When palladium incorporated on the zinc sublattice (Pd_Zn) in wurtzite zinc oxide (P63mc) (total magnetic moment 2 μB for q = +2 and 3 μB for q = +1) is calculated with DD-r2SCAN, the E(2+/+) - E_VBM is 0.30 eV and the E_CBM - E(2+/+) is 3.04 eV.
When Br on O's site in monoclinic HfO2 (P21/c) (in its lowest form at each charge) is calculated with HSE06 (remark: not checked against measurements), the E(+/0) - E_VBM is 5.24 eV, the pressure dependence of the (+1/0) level above EV, d(ET − EV)/dP is 11 meV/GPa and the ∂(E_CBM − ε(+1/0))/∂P is -11 meV/GPa.